Calculated properties

Compound & Symmetry & Case & Method & Remark & Result \\
\hline
hexagonal Al₃AsSb₂ & P6₃mc, no. 186 & - & DFT-LDA & - & hole mass (harmonic mean over directions) 0.221 m_e; shear modulus (Hill average) 31.93 GPa; Young's modulus (Hill average) 81.55 GPa; elastic constant C11 107.2 GPa; elastic constant C12 41.42 GPa \\
Ba4SiGeO8 & Pm & - & GGA-PBEsol & doubtful & hole mass (harmonic mean over directions) 5.628 m_e \\
Zn5S4Se & I-4 & - & r²SCAN & - & hole mass (harmonic mean over directions) 0.379 m_e \\
monoclinic CdBe₂SeS₂ & Cc, no. 9 & - & r²SCAN & doubtful & hole mass (harmonic mean over directions) 0.967 m_e \\
orthorhombic K₄Pd₂H₆BrCl & Imm2, no. 44 & - & GGA-PBEsol & doubtful & hole mass (harmonic mean over directions) 0.866 m_e \\
Zn2WMoN4 & P-6m2 & - & rev-vdW-DF2 & doubtful: the gap is so narrow that the bands may be inverted & hole mass (harmonic mean over directions) 0.768 m_e \\
tetragonal ordered In₀.₈Al₀.₂P₀.₈As₀.₂ & I4̄m2, no. 119 & - & optPBE-vdW & - & hole mass (harmonic mean over directions) 0.155 m_e \\
tetragonal BaPb₃Se₃S & I4/mmm, no. 139 & - & r²SCAN & - & hole mass (harmonic mean over directions) 0.187 m_e \\
Hf4S4TeSe3 & - & sheet & r²SCAN & - & hole mass (harmonic mean over directions) 0.213 m_e; energy of mixing from HfSTe and HfSSe as such sheets 1.760 meV/atom \\
rhombohedral ordered AlP₀.₂As₀.₂Sb₀.₆ & R3m, no. 160 & - & DFT-LDA & - & hole mass (harmonic mean over directions) 0.208 m_e \\
Pb3CdSnS5 & R3m & - & r²SCAN & - & hole mass (harmonic mean over directions) 0.271 m_e \\
ScMoO4F & C2/m & - & HISS & doubtful & hole mass (harmonic mean over directions) 3.691 m_e \\
Ca3SnPb2Hg3O6Cl6 & Cm & - & r²SCAN & - & hole mass (harmonic mean over directions) 1.163 m_e; energy of mixing from CaPbHgO2Cl2 and CaSnHgO2Cl2 in the Cm structure -4.363 meV/atom \\
ReMoVSe5Te & Cm & - & r²SCAN+D3(BJ) & - & hole mass (harmonic mean over directions) 1.710 m_e; energy of mixing from Mo2VSe5Te and Re2VSe5Te in the Cm structure -37.24 meV/atom \\
cubic NaSr₂O₆At & Fm3̄m, no. 225 & - & mTASK & doubtful & hole mass (harmonic mean over directions) 1.518 m_e \\
Cd4SeTeS2 & Amm2 & - & r²SCAN & - & hole mass (harmonic mean over directions) 0.286 m_e; shear modulus (Hill average) 15.51 GPa; Young's modulus (Hill average) 42.37 GPa; energy of mixing from Cd4SeTe3 and Cd4SeS3 in the Amm2 structure 21.67 meV/atom; Poisson's ratio (Hill average) 0.366; longitudinal speed of sound in a polycrystal 3.742 km/s \\
triclinic Bi₄Y₃InO₁₂ & P1, no. 1 & - & r²SCAN & doubtful & hole mass (harmonic mean over directions) 4.041 m_e \\
monoclinic Na₃AgAu₂C₆ & C2/m, no. 12 & - & r²SCAN+rVV10 & - & hole mass (harmonic mean over directions) 0.808 m_e; energy of mixing from NaAgC2 and NaAuC2 in the P4/mmm structure -2.436 meV/atom \\
RbLiSnCl6 & P312 & - & r²SCAN & doubtful & hole mass (harmonic mean over directions) 5.665 m_e \\
BaBiSbB2O7 & R3 & - & HSE & - & hole mass (harmonic mean over directions) 1.161 m_e \\
monoclinic SbSeO & C2, no. 5 & - & HLE17 & - & hole mass (harmonic mean over directions) 0.886 m_e \\
tetragonal Cs₂KInBr₄ & I4/mmm, no. 139 & - & GGA-PBEsol & - & hole mass (harmonic mean over directions) 0.562 m_e; shear modulus (Hill average) 6.09 GPa; Young's modulus (Hill average) 16.05 GPa; elastic constant C11 34.96 GPa; elastic constant C12 4.95 GPa; elastic constant C13 4.81 GPa \\
rhombohedral TlO₃Br & R3m, no. 160 & - & r²SCAN & doubtful & hole mass (harmonic mean over directions) 1.322 m_e \\
Lu3ScC3 & Cc & - & r²SCAN+SOC & - & hole mass (harmonic mean over directions) 0.229 m_e \\